First-principles data

formula; system; functional; remark; ΔE‡ relative to the molecule's lowest minimum beside the bond [eV]
GeO2 (amorphous); reaction Ge-O + HCl → Ge-Cl + H-O of one molecule with one Ge-O bond, at the bond with the lowest transition state found; rev-vdW-DF2 on r2SCAN+rVV10 geometries; "barely checked against measurements; a learned potential made the glass; probably about 0.2 eV too low, to judge by coupled cluster on molecules; a higher saddle may lie on the way"; 0.44